Task: estimate the RPBE on r²SCAN geometries result for iridium in place of an tantalum atom in amorphous Ru₃₇Ta₃₇N₂₆ (mean value over the sites sampled) (remark: not checked against measurements; a learned potential made the glass; some hops differ from the host atom's; only 2 sites gave a value; sites were chosen for an easy hop of the host's atom).
Answer: E_b(solute–V_Ta), neighbouring pair, positive for attraction -0.35 eV and Q − Q_self for the vacancy hop, with Ta as the self-diffusing atom (barrier difference less binding) -0.47 eV

Task: estimate the r2SCAN result for niobium in place of an tantalum atom in amorphous Ru₅₀Ta₅₀ (mean value over the sites sampled) (remark: not checked against measurements; a learned potential made the glass; only 2 sites gave a value; sites were chosen for an easy hop of the host's atom).
Answer: E_b(solute–V_Ta), neighbouring pair, positive for attraction 0.02 eV and jump barrier into an adjacent tantalum vacancy 0.78 eV

Q: What does r2SCAN give for W on Ta's site in amorphous Ta4N (mean over sites) (remark: not checked against measurements; a learned potential made the glass; some hops differ from the host atom's; sites were chosen for an easy hop of the host's atom)?
A: The E_b(solute–V_Ta), neighbouring pair, positive for attraction is -0.18 eV and the Q − Q_self for the vacancy hop, with Ta as the self-diffusing atom (barrier difference less binding) is 0.68 eV.

Task: estimate the r2SCAN result for Ga on Ta's site in amorphous TaN (mean over sites) (remark: not checked against measurements; a learned potential made the glass; only 1 site gave a value; sites were chosen for an easy hop of the host's atom).
Answer: E_b(solute–V_Ta), neighbouring pair, positive for attraction 0.41 eV and Q − Q_self for the vacancy hop, with Ta as the self-diffusing atom (barrier difference less binding) -1.82 eV

Task: estimate the r2SCAN result for germanium in place of an tantalum atom in amorphous Ta₄N₅ (mean value over the sites sampled) (remark: not checked against measurements; a learned potential made the glass; sites were chosen for an easy hop of the host's atom).
Answer: E_b(solute–V_Ta), neighbouring pair, positive for attraction 0.00 eV, jump barrier into an adjacent tantalum vacancy 0.88 eV and Q − Q_self for the vacancy hop, with Ta as the self-diffusing atom (barrier difference less binding) -0.27 eV

Q: What does r2SCAN give for Cu on Ta's site in amorphous Ta75Si25 (mean over sites) (remark: not checked against measurements; a learned potential made the glass; sites were chosen for an easy hop of the host's atom)?
A: The E_b(solute–V_Ta), neighbouring pair, positive for attraction is 0.07 eV, the jump barrier into an adjacent tantalum vacancy is 0.53 eV and the Q − Q_self for the vacancy hop, with Ta as the self-diffusing atom (barrier difference less binding) is -0.02 eV.

Q: What does RPBE on r²SCAN geometries give for beryllium in place of an tantalum atom in amorphous Ta₂N (mean value over the sites sampled) (remark: not checked against measurements; a learned potential made the glass; only 2 sites gave a value; sites were chosen for an easy hop of the host's atom)?
A: The E_b(solute–V_Ta), neighbouring pair, positive for attraction is 0.37 eV and the Q − Q_self for the vacancy hop, with Ta as the self-diffusing atom (barrier difference less binding) is -0.53 eV.

Task: estimate the r2SCAN result for rhenium in place of an tantalum atom in amorphous Ta₄N₅ (mean value over the sites sampled) (remark: not checked against measurements; a learned potential made the glass; sites were chosen for an easy hop of the host's atom).
Answer: E_b(solute–V_Ta), neighbouring pair, positive for attraction -0.33 eV, jump barrier into an adjacent tantalum vacancy 1.44 eV and Q − Q_self for the vacancy hop, with Ta as the self-diffusing atom (barrier difference less binding) 0.54 eV

Task: estimate the r2SCAN result for Mg on Ta's site in amorphous TaC (mean over sites) (remark: not checked against measurements; a learned potential made the glass; some hops differ from the host atom's; some hops don't start from their lowest state; sites were chosen for an easy hop of the host's atom).
Answer: E_b(solute–V_Ta), neighbouring pair, positive for attraction 0.22 eV

Q: What does RPBE on r²SCAN geometries give for copper in place of an tantalum atom in amorphous Ni₅₀Ta₅₀ (mean value over the sites sampled) (remark: not checked against measurements; a learned potential made the glass; only 2 sites gave a value; sites were chosen for an easy hop of the host's atom)?
A: The E_b(solute–V_Ta), neighbouring pair, positive for attraction is -0.25 eV and the jump barrier into an adjacent tantalum vacancy is 0.32 eV.

Task: estimate the RPBE on r²SCAN geometries result for molybdenum in place of an tantalum atom in amorphous TaC (mean value over the sites sampled) (remark: not checked against measurements; a learned potential made the glass; sites were chosen for an easy hop of the host's atom).
Answer: E_b(solute–V_Ta), neighbouring pair, positive for attraction -0.15 eV, jump barrier into an adjacent tantalum vacancy 1.37 eV and Q − Q_self for the vacancy hop, with Ta as the self-diffusing atom (barrier difference less binding) 0.14 eV

Q: What does PBEsol on r²SCAN geometries give for lanthanum in place of an tantalum atom in amorphous Ta₅₀Si₂₀N₃₀ (mean value over the sites sampled) (remark: not checked against measurements; a learned potential made the glass; only 2 sites gave a value; sites were chosen for an easy hop of the host's atom)?
A: The E_b(solute–V_Ta), neighbouring pair, positive for attraction is 1.36 eV.

Task: estimate the r2SCAN result for magnesium in place of an tantalum atom in amorphous Ta₂N (mean value over the sites sampled) (remark: not checked against measurements; a learned potential made the glass; sites were chosen for an easy hop of the host's atom).
Answer: E_b(solute–V_Ta), neighbouring pair, positive for attraction 0.44 eV

Q: What does RPBE on r²SCAN geometries give for Rh on Ta's site in amorphous TaB2 (mean over sites) (remark: not checked against measurements; a learned potential made the glass; some hops differ from the host atom's; sites were chosen for an easy hop of the host's atom)?
A: The E_b(solute–V_Ta), neighbouring pair, positive for attraction is -0.09 eV and the Q − Q_self for the vacancy hop, with Ta as the self-diffusing atom (barrier difference less binding) is -1.18 eV.

Task: estimate the r2SCAN result for zirconium in place of an tantalum atom in amorphous Ta₂N (mean value over the sites sampled) (remark: not checked against measurements; a learned potential made the glass; sites were chosen for an easy hop of the host's atom).
Answer: E_b(solute–V_Ta), neighbouring pair, positive for attraction 0.57 eV, jump barrier into an adjacent tantalum vacancy 0.63 eV and Q − Q_self for the vacancy hop, with Ta as the self-diffusing atom (barrier difference less binding) -0.73 eV

Task: estimate the r2SCAN result for potassium in place of an tantalum atom in amorphous Ta₂N (mean value over the sites sampled) (remark: not checked against measurements; a learned potential made the glass; some hops differ from the host atom's; only 1 site gave a value; sites were chosen for an easy hop of the host's atom).
Answer: E_b(solute–V_Ta), neighbouring pair, positive for attraction 2.73 eV